First-principles data

Q: What does LAK on r2SCAN geometries give for an O atom (bonded to 2 In and 1 Ga; 3.36 Å from the defect) at an O vacancy holding two H (charge +2; as one H on metal and a hydroxyl; the missing O was bonded to 3 Ga; nearest metals Ga at 1.9 Å, Ga at 2.0 Å, Ga at 2.4 Å, In at 3.3 Å and Ga at 3.3 Å) in amorphous ternary oxide containing indium and gallium in a mole ratio of 1 to 1 (remark: such values missed their lab check; a learned potential made the glass)?
A: The ¹⁷O NMR quadrupolar coupling parameter C_Q is 5.19 MHz.

Q: What does r2SCAN with semicore states give for an O atom (bonded to 3 Ga at 1.87 to 1.99 Å) in amorphous In-Ga-Zn oxide (In:Ga:Zn = 1:4:1) (defect-free, quenched sample 4) (remark: such values missed their lab check; a learned potential made the glass)?
A: The ¹⁷O NMR quadrupolar coupling parameter C_Q is 4.73 MHz.

Task: estimate the rev-vdW-DF2//r2SCAN+rVV10 result for the reaction N-H* + Zr(MeCp)2Me(OMe) → N-Zr(MeCp)2(OMe)* + CH4 (first ligand exchange) on (0001)-oriented beta-Si3N4 with surface concentrations of 6.0 NH2/nm2 and 6.0 NH/nm2 (cell area 1.50 nm²) (remark: not checked against measurements).
Answer: reactant adsorption energy (negative if bound) -0.68 eV, net energy change from isolated reactants to isolated products -0.98 eV, reaction energy from separated reactants to separated products at the most favorable site found -1.28 eV, pre-desorption reaction energy E_rxn (vs. separated reactants) -1.15 eV and energy required to desorb the gaseous product 0.17 eV

Q: What does r2SCAN molecular dynamics give for the recoil ejection of SiH from the surface of fully H-passivated, Si-terminated 4H-SiC(0001), one H per top Si (kick 25° from the outward normal at a random open azimuth to the group SiH as a whole, which has 3 Si-C bonds to the surface and whose Si lies 1.49 Å below the highest atom, 0.98 nm² cell at 0 K, one trajectory after a recoil of 14.91 eV)?
A: The peak restoring force on the SiH group is 7.40 eV/Å, the outward normal displacement Δz of SiH at the force maximum is 0.950 Å, the polar emission angle of SiH on clearing the surface is 56 deg, the in-plane translational energy of SiH on leaving the surface is 1.85 eV, the rotation-vibration kinetic energy of the SiH fragment as it breaks free of the surface is 0.01 eV and the kinetic energy in the slab upon escape of the SiH species is 1.18 eV.

Task: estimate the DD-PBE0 on HSE06 geometries result for Li on Mg's site next to N on O's site in MgO (Fm-3m) (charge -1, spin 1/2, about C4v symmetry, nucleus: O with 5 Mg at 2.04 to 2.08 Å and 1 Li at 2.17 Å, 3.03 Å from the atom with the most spin, mean of 4 alike).
Answer: ¹⁷O A_iso -4.70 MHz, axial component of the ¹⁷O hyperfine tensor, (A∥ − A_iso)/2 -2.51 MHz, eQV_zz/h at the ¹⁷O nucleus 0.49 MHz and Voronoi spin population of the atom 0.013 electrons

Task: estimate the TASK result for an O-vacancy complex with 2 N in place of 2 neighboring O, near the interface between amorphous Al2O3 and the amorphous SiO2 beneath it (1.2 Å from interface 1 on the amorphous Al2O3 side) (remark: one site in one model; a metastable level in HSE06; includes a wider rearrangement of the stack; an unsure charge correction; the same calculation in HSE06 missed its lab check).
Answer: (-3/-4) charge transition level above the VBM of amorphous Al2O3 2.00 eV

Task: estimate the rev-vdW-DF2 result for inward diffusion of S at the Ti(0001) surface (1.9 S atoms/nm², from its most stable site on the surface to that up to 2.15 Å deep) (remark: not checked against measurements; magnetic, but relaxed without spin; a whole plane shifted sideways, so it may depend on the slab's size; rough, as the saddle is mainly a motion of other atoms).
Answer: ΔE_ZPE (transition state minus initial state) 0 eV and frequency factor at 300 °C 2.3e+12 s⁻¹

Q: What does r2SCAN on HSE06 geometries give for the Fe_Y defect in cubic Y2O3 (Ia-3) (charge -2, spin 3/2, on the Y site with 6 O at a mean 2.28 Å, about C1 symmetry, nucleus: O with 1 Fe at 2.14 Å and 3 Y at 2.22 to 2.28 Å, 2.14 Å from the atom with the most spin) (remark: in a test radical the isotropic part was over 25% off the all-electron value)?
A: The ¹⁷O A_iso is -5.96 MHz and the axial component of the ¹⁷O hyperfine tensor, (A∥ − A_iso)/2 is 1.17 MHz.